Simulation summary

| formula | symmetry | system | theory | remark | result |
|---|---|---|---|---|---|
| Zr4SnGe | Imma | - | HSE06 | - | density of states within about 0.4 eV of the Fermi level 0.613 states/eV per atom |
| Sr5Se4Te | Immm | +3.6% uniaxial strain along [001] | PBEsol | without LO-TO splitting | top optical phonon 174 cm-1 |
| Au2NaTe2Tl | P-3m1, trigonal | - | TM | - | volume 26.6 Å³/atom |
| CGeSn2 | P6_3mc, hexagonal | (10-10) plane strained biaxially by -3.6% | PBEsol | - | lowest optical phonon at the zone centre (negative if imaginary) 29.16 cm⁻¹ |
| Cu4Ga2Ti3 | P-62m, hexagonal | - | HSE12s | - | density of states within about 0.2 eV of the Fermi level 0.370 states/eV per atom |
| Pt2S6SeSn2Te | Cm, monoclinic | - | vdW-DF2 | - | energy of formation -0.50 eV/atom |
| AlHf2 | P6_3/mmc, hexagonal | - | PBEsol | - | lowest optical phonon at the zone centre (negative if imaginary) 78.81 cm⁻¹ |
| Al2B2GaSb5 | R3m, rhombohedral | -1.5% uniaxial strain parallel to [0001] | PBEsol | without LO-TO splitting | top optical phonon 577 cm-1 |
| Fe3GaIr4 | P4/mmm, tetragonal | - | SevenNet-0 (machine-learned potential) | doubtful: it relaxed to a cell whose proportions differ from the given one's by over 8% | elastic constant C11 384.3 GPa; elastic constant C12 143.4 GPa; elastic constant C13 205.5 GPa; elastic constant C33 301.2 GPa; elastic constant C44 86.46 GPa |
| Zr2LiAu | P4/mmm | - | MS-PBEl | - | volume 18.8 Å³/atom |
| Mg7O8Zn | R-3m, rhombohedral | - | PBEsol | - | calculated smallest direct gap 3.491 eV |
| AlIn3S6 | Cm, monoclinic | [100]–[010] shear strain: +1.2% | HSE06+D3(BJ) | doubtful: the cells may differ in a second way, such as a distortion that only some of them made, so their differences needn't come from the stated change | calculated band gap 1.52 eV |
| Co2FeMg4 | I4/mmm, tetragonal | - | PBEsol | - | volume 15.9 Å³/atom |
| FNa2O3Sb | I4mm, tetragonal | - | r2SCAN+D3(BJ) | - | calculated smallest direct gap 2.801 eV |
| AsGa2InN2 | Imm2, orthorhombic | - | HSE06 | - | bulk modulus 122 GPa |
| Al2Nb | P6/mmm, hexagonal | - | PET-OMat-S (machine-learned potential) | - | lowest optical phonon at the zone centre (negative if imaginary) 104.5 cm⁻¹ |
| Ag2AlAsS4 | P1, triclinic | (001) plane strained biaxially by +0.8% | PBEsol | - | calculated band gap 1.10 eV |
| Co3NPt | Pm-3m, cubic | (001) plane strained biaxially by +2% | HSE06 | - | calculated band gap 0.00 eV |
| CaCuPtSi2 | I-4m2, tetragonal | - | LDA | - | energy of formation -0.73 eV/atom |
| NSc2 | R-3m, rhombohedral | - | rVV10 | - | lowest optical phonon at the zone centre (negative if imaginary) 56.85 cm⁻¹ |
| GeSb3 | R-3m, rhombohedral | - | SOGGA | doubtful: it relaxed to a cell whose proportions differ from the given one's by over 8% | density of states within about 0.2 eV of the Fermi level 0.384 states/eV per atom |
| Mo2Si | P-62m | - | PBEsol | - | resistivity from phonons at 300 K (in the basal plane) 165.6 μΩ cm; resistivity from phonons at 300 K (along c) 38.56 μΩ cm; electron-phonon coupling constant λ 0.582; electrons' mean free path at 300 K 2.683 nm |
| InLiMgO3 | Imm2, orthorhombic | - | r²SCAN | doubtful | hole mass (harmonic mean over directions) 1.159 m_e |
| BiCuSr | P-6m2, hexagonal | - | PET-OMat-S (machine-learned potential) | - | energy of formation -0.46 eV/atom |